HfZr5Pd6 (space group C2/m) by DFT (r2SCAN) -> saturation magnetic polarisation Js 0.024 T, spin polarisation at the Fermi level 11 %